{"compound": "Sc₂OSe₂", "space_group": "C2/m, monoclinic", "system": "holes", "method": "HSE06 with spin–orbit coupling", "thermoelectric power (TEP) at 600 K with doping of 1e+18 per cubic centimetre [μV/K]": 568, "thermoelectric power (TEP) at 600 K with doping of 1e+19 per cubic centimetre [μV/K]": 372, "thermoelectric power (TEP) at 600 K with doping of 1e+20 per cubic centimetre [μV/K]": 199, "thermoelectric power (TEP) at 600 K with doping of 1e+21 per cubic centimetre [μV/K]": 90}